Computed values

Formula	Space group	Case	Functional	Remark	Result
CdI₂	-	2D sheet, biaxially strained in plane by +0.75%	WC	without LO-TO splitting	ω_max(Γ) 154 1/cm
Hg5SSe4	R3m	+2% uniaxial strain along [0001]	PBEsol	-	cell parameter a 4.281 Å; unit cell dimension c 53.87 Å; calculated density 7.870 g cm⁻³; ⟨dNN⟩ 2.633 Å; minimum first-shell distance around Se 2.658 Å; distance from Se to its farthest first-shell neighbor 2.680 Å
ZnAl₂Se₂Te₂	C2	-	PBEsol	-	cell parameter a 8.060 Å; b 11.21 Å; unit cell dimension c 5.785 Å; calculated density 4.699 g cm⁻³; ⟨dNN⟩ 2.487 Å; interaxial angle β in the conventional cell 133.9 degrees
Cr₂WHfN₄	P3m1	-	WC	doubtful	near-Fermi-level density of states (DOS, window half-width ≈ 0.4 eV) 0.524 states/eV per atom
InGaAl8As10	Cm	-1% biaxial strain in the (100) plane	HSE06@PBE	-	calculated band gap 1.95 eV
PtAu	Pm-3m	-	MACE-MPA-0 (machine-learned potential)	-	E_form 0.14 eV/atom
In₂Al₃P₂As₃	R3m	(112̄0) plane strained biaxially by -0.5%	RPBE	-	calculated band gap 0.76 eV
TiCoAl₂	Fm3̄m	-	r²SCAN	-	calculated band gap 0.00 eV